We ran HSE06 on the (10-10) surface of GaAl2P3 in P31m (11.6 Å film) and found that its CBM depth below vacuum is 3.71 eV.